Calculated properties

| crystal | symmetry | system | theory | remark | hole mass (harmonic mean over directions) [m_e] |
|---|---|---|---|---|---|
| Na2BaSrB2O6 | Cm | (100) in-plane biaxial strain of -2% | r2SCAN | doubtful | 2.028 |